First-principles data

Task: estimate the r²SCAN result for an O atom (bonded to 3 In and 1 Zn; 2.93 Å from the defect) at interstitial H (charge -1; as a hydroxyl; nearest metals Zn at 2.6 Å, Ga at 2.7 Å, In at 2.7 Å, Zn at 2.8 Å and Ga at 2.8 Å) in InGaZnO4 in the amorphous state (remark: not checked against measurements; a learned potential made the glass; metals trap two of the electrons, and in HSE06 such forms are almost never as stable as charge +1; without the cell's charged background, about 0.2 eV higher per unit of positive charge; with the core hole its sign may differ).
Answer: initial-state O 1s core-level binding energy shift relative to the O average in the defect-free film 0.14 eV and ΔE_B(O 1s, initial state) with respect to the same site in the defect-free cell 0.06 eV

Q: What does r²SCAN give for an O atom (bonded to 1 In, 1 Ga and 2 Zn; 2.72 Å from the defect) at an O vacancy holding one H (charge -1; as H on metal; the missing O was bonded to 1 In, 1 Ga and 1 Zn; nearest metals Ga at 1.8 Å, Zn at 2.0 Å, In at 2.5 Å, Zn at 3.0 Å and Zn at 3.3 Å) in amorphous InGaZnO_x (In/Ga/Zn molar ratio 2/1/2) (remark: not checked against measurements; a learned potential made the glass; it may ionize in a larger cell; metals trap two of the electrons, and in HSE06 such forms are almost never as stable as charge +1; includes a lasting rearrangement of the glass; without the cell's charged background, about 0.2 eV higher per unit of positive charge; with the core hole its sign may differ)?
A: The initial-state O 1s core-level binding energy shift relative to the O average in the defect-free film is 0.34 eV and the ΔE_B(O 1s, initial state) with respect to the same site in the defect-free cell is 0.00 eV.